Within DFT-HSE06, Sn substituting for Mg in LiNbO3-type MgTiO3 [R3c] (1 in 8) (remark: doubtful: it includes the strain energy of another functional's geometry) is found to have a substitutional energy of 5.59 eV.

Within PET-OMat-S (machine-learned potential), an Ir substitutional on Si in hexagonal Y$_{5}$Si$_{3}$ [P6$_{3}$/mcm] (1 in every 12 substituted) is found to have a substitutional energy of 0.26 eV.

Within PET-OMat-S (machine-learned potential), a Ga substitutional on Cd (site 4 of 6) in trigonal Cd$_{6}$STe$_{5}$ [P3m1] (1 in every 18 substituted) is found to have a substitutional energy of 0.61 eV.

An Ag substitutional on Cd (site 2 of 2) in monoclinic CdZn$_{2}$S$_{3}$ [Cm] (1 in every 6 substituted) was studied in AM05 (remark: doubtful: it includes the strain energy of another functional's geometry), where its substitutional energy equals 1.83 eV.

Within DFT-r2SCAN, Ge substituting for Sb (site 2 of 2) in RbKSb2S4 [C2] (1 in 8) is found to have a substitutional energy of 0.71 eV.

Within MACE-MPA-0 (machine-learned potential), a Hg substitutional on Al (4-fold site) in hexagonal Ba$_{5}$Al$_{5}$Sn [P$\bar{6}$m2] (1 in every 20 substituted) is found to have a substitutional energy of -0.08 eV.

Within DFT-r2SCAN, a Pt substitutional on Pd in cubic ThPdPb [F$\bar{4}$3m] (1 in every 8 substituted) is found to have a substitutional energy of -0.65 eV.

Within DFT-r2SCAN, a Se substitutional on P (site 5 of 5) in monoclinic In$_{5}$GaP$_{5}$As [Cm] (1 in every 15 substituted) (remark: doubtful) is found to have a substitutional energy of 0.13 eV.